Simulation summary

| compound | symmetry | case | theory | result |
|---|---|---|---|---|
| BaZrAs₂O₈ | C2/m, no. 12 | conduction electrons | r²SCAN + SOC | maximum S²σ/τ at room temperature 7.5 ×10¹⁰ W/(m K² s); maximum S²σ/τ at 600 K 14 ×10¹⁰ W/(m K² s); maximum S²σ/τ at 900 K 20 ×10¹⁰ W/(m K² s) |
| BaY2GeN4 | Cmcm | at 300 K | DFT (r2SCAN) | a-axis phonon thermal conductivity κph 9.3 W/m·K; κL,b 6.4 W/m·K; lattice thermal conductivity along the c axis 6.9 W/m·K |
| Ba2OBr2 | Ibam | at 300 K | r²SCAN+rVV10 | median group velocity of heat-carrying phonons along the direction of highest thermal conductivity 1.4 km/s; median relaxation time of heat-carrying phonons along the highest-κ direction 4.1 ps |
| Mg2OSe | Pmmn | - | DFT (r2SCAN) | energy above the convex hull 71 meV/atom; E_coh 4.35 eV per atom; theoretical density 3.95 g/cc |
| WNi₂Se₄ | I-42m, no. 121 | - | r²SCAN+rVV10 | mean on-site interatomic force constant (IFC) for Ni 124 N/m; mean on-site interatomic force constant (IFC) for W 395 N/m; mean on-site interatomic force constant (IFC) for Se 158 N/m |
| pyrochlore bismuth ruthenium oxide | - | - | DFT (r2SCAN) | volume 12.5 Å³ per atom |
| (H₃O)Al(H₅O₂)F₅·2H₂O | Pc, no. 7 | - | r²SCAN+rVV10 | enthalpy of formation -1.70 eV per atom |
| CaSr₂Te₃ | P-3m1, no. 164 | - | r²SCAN+rVV10 and r²SCAN | strongest IR peak position 150 cm-1; infrared intensity IIR of the strongest IR-active phonon 520 km/mol; summed IR intensity ΣI_IR 1159 km/mol; highest polar LO phonon frequency 213 cm-1 |